Simulation summary

HSE06 gives a substitutional tungsten impurity at the tellurium site in amorphous O$_{0.6667}$Te$_{0.3333}$ (remark: this method failed its lab check; a learned potential made the glass) a standard deviation of the (+2/+1) charge transition level above the VBM across sites of 0.21 eV.
HSE06 gives interstitial hydrogen in amorphous O$_{0.4545}$Hf$_{0.1818}$Si$_{0.1818}$N$_{0.1818}$ (remark: this method failed its lab check in oxides; a learned potential made the glass; the carrier often lies away from the defect) a standard deviation of the (+1/0) charge transition level above the VBM across sites of 0.28 eV and a standard deviation of the (0/-1) charge transition level above the VBM across sites of 0.34 eV.